Calculated properties

| Compound | Symmetry | Case | Method | Remark | Calculated VBM–CBM gap [eV] | lab value |
|---|---|---|---|---|---|---|
| In3ZnAu2 | #224 | lattice parameters set to Au2Al3Zn values | DFT-HSE06 | - | 0.0 | - |
| NiVNb2 | #40 | under uniaxial strain of +1.6% in the [010] direction, other dimensions fixed | DFT-HSE06 | - | 0.0 | - |
| InCu3SrS4 | #40 | - | DFT-r2SCAN | - | 1.0 | - |
| ordered Ba0.25Ca0.75O | #65 | at 6 GPa | DFT-HSE06 | - | 4.2 | - |
| PtRu4V5 | #123 | - | LAK | - | 0.0 | - |
| Cd2SSe | Cccm | - | DFT-PBEsol | doubtful: it relaxed to a cell whose proportions differ from the given one's by over 8% | 0.0 | - |
| Ti2Cr6C4AsP3 | Cm | - | HSE12s | - | 0.0 | - |
| TiVPt2Se8 | P2/m | - | DFT-HSE06 | - | 0.0 | - |
| Pt2Nb3 | #194 | lattice parameters set to Mo3Pt2 values | PBEsol+SOC | - | 0.0 | - |
| HgLiRbTe2 | #119 | lattice parameters set to CsLiHgTe2 values | LC-ωPBE | - | 5.8 | - |
| TaTiO4 | #36 | - | DFT-r2SCAN | doubtful: the gap is so narrow that the bands may be crossed or inverted | 0.0 | - |
| C8H18N2Te4 | #12 | (100) plane strained biaxially by -0.75% | HSE12 | - | 1.5 | - |
| Ge5TeSe4 | C2/m | at 3 GPa | DFT-HSE06 | - | 0.2 | - |
| Ag4Ge2S4TeSe | Cm | - | evGW0@r²SCAN | - | 1.4 | - |
| Al6AgNiRu2 | #38 | - | HISS | - | 0.0 | - |
| CsCl-type SrO | - | - | DFT-PBEsol | - | 2.8 | SrO (Fm-3m): band gap 5.8 eV |